DFT results

Pt3SSe3Te2 (010) (Cm), 7.8 Å film; PBEsol; workfunction: 5.11 eV
NiCu2AsS4 (100) (I-42m), 10.4 Å film; PBEsol; workfunction: 5.12 eV
Ag2Te3 (Immm), (001) surface, 9.9 Å film; PBEsol (remark: doubtful); workfunction: 4.91 eV
Al5Co2Ta (100) (I4/mmm), 9.7 Å film; r2SCAN+rVV10; workfunction: 4.73 eV